Computed values

HfVN2 (P-6m2) by DFT-PBE (remark: doubtful) -> average Fermi velocity 3.167 10⁵ m/s
HfTiN₂ (P6̄m2), on the lattice of HfZrN2 by DFT-PBE (remark: doubtful) -> average Fermi velocity 3.648 10⁵ m/s
L1₁-ordered CuPt, on the lattice of NiPt by DFT (LDA) -> average Fermi velocity 7.723 10⁵ m/s
hexagonal close-packed La by PBEsol+SOC (remark: doubtful) -> average Fermi velocity 3.319 10⁵ m/s
TiMoN2 (P-3m1), on the lattice of HfMoN2 by DFT-PBEsol (remark: doubtful) -> average Fermi velocity 3.176 10⁵ m/s
RuCoAl2 (Fm-3m) by DFT (r2SCAN) -> average Fermi velocity 6.168 10⁵ m/s, Hill-averaged shear modulus G_H 129.5 GPa, Young's modulus (Voigt–Reuss–Hill average) 321.9 GPa, C11 367.1 GPa, C12 128.8 GPa, C44 136.9 GPa
NaPb (P4/mmm) by DFT (r2SCAN) (remark: doubtful) -> average Fermi velocity 11.09 10⁵ m/s
InSbPAs (Pmm2), +0.75% biaxial strain in the (010) plane by DFT-PBEsol (remark: doubtful) -> average Fermi velocity 6.362 10⁵ m/s